According to r2SCAN, TiAgAl (P63/mmc) has an enthalpy of formation of -0.17 eV/atom.
At the r2SCAN level, CoNiB2 (Amm2) shows an intrinsic resistivity at 300 K of 15.0 μΩ cm.
According to r2SCAN, TiNb2Mo3 (Cmm2) (+3.6% biaxial strain parallel to (100)) has a length of lattice vector a of 3.107 Å, a lattice parameter b of 4.704 Å, a unit cell dimension c of 14.16 Å, a crystallographic density Dx of 8.370 g/cm^3, a mean NN distance of 2.745 Å and a distance from molybdenum to the closest atom in its first coordination shell of 2.701 Å.
At the PBEsol level, Ir3WO8 (Immm) shows an average volume per atom of 10.7 Å3/atom.
At the r2SCAN level, MoAu5 (P2/m) shows an average volume per atom of 17.6 Å3/atom.
At the PET-OMAD-S (machine-learned potential) level, Cs2HgSnSe4 (I-4) shows an enthalpy of formation of -0.73 eV/atom.
At the HSE03 level, HfV3S6 (R-3) shows a K0 of 43 GPa.
According to SG4, Cs2TeF4Cl2 (I4/mmm) (remark: doubtful: it includes the strain energy of another functional's geometry) has an enthalpy of formation of -2.08 eV/atom.
According to PBEsol, Rh2CuGe (Fm-3m) has a N(E) within ~0.2 eV of EF of 0.386 states/eV per atom and an average band velocity magnitude at EF of 5.152 10⁵ m/s.
As measured, TiS2 (CdI2 type, P-3m1) has a band gap of 0.3 eV (single crystal). At the evGW0@r2SCAN level, titanium disulfide (C2/m) shows a calculated Eg of 1.00 eV.
At the vdW-DF3-opt1 level, ZrAu (Pmma) shows a N(E) within ~0.2 eV of EF of 1.010 states/eV per atom and an average band velocity magnitude at EF of 3.539 10⁵ m/s.
At the PET-OMat-S+D3(BJ) (machine-learned potential) level, BeZnTe2 (Pmc21) shows a frequency of the lowest Γ-point optical mode (negative values denote imaginary frequencies) of 43.35 cm-1, an isotropic average of the lattice thermal conductivity tensor at 300 K of 17.21 W/m-K and an average κL at 300 K (isotopically pure) of 18.34 W/m-K.